| crystal | system | functional | remark | result |
|---|---|---|---|---|
| methylated a-SiO2 (SiOCH model) with 2.8 Si-CH3 and 1.4 OH per nm² | reaction Co(CO)3(NO) → Co(CO)2(NO)* + CO, supercell area of 1.45 nm² | ωB97M-V//r2SCAN+rVV10 | not checked against measurements; its electronic state is in doubt; one patch of a glass that a learned potential made; the slab may have a lower form | reaction energy from the separated reactants to the adsorbed products 0.29 eV; reaction energy including product desorption, relative to the separated reactants 0.64 eV; ΔE_des (gaseous product) 0.35 eV |
| the reaction Al(CH3)Cl* → AlCl* + CH3* on Mo(321) | - | RPBE//rev-vdW-DF2 | this method puts whole depositions too far uphill | energy of reaction with all species adsorbed separately -0.78 eV |